Simulation summary

a chalcopyrite MgSiN2(110) slab (thickness t = 4.9 Å) was studied in HSE06@PBE, where its VBM depth below vacuum equals 5.92 eV.